Computed values

Crystal & Method & Remark & Schottky barrier Φ$_n$ [eV] & Schottky barrier Φ$_p$ [eV] \\
\hline
Zr$_5$Si$_3$ on Si(111), with segregated P & r2SCAN with HSE06 band edges & this method failed its lab check & 0.48 & 0.64 \\